Simulation summary

compound; symmetry; functional; remark; maximum spin magnetic moment on a single atom [μB]
intermetallic MnZn4; Im-3m; r²SCAN; not the ground state; 3.308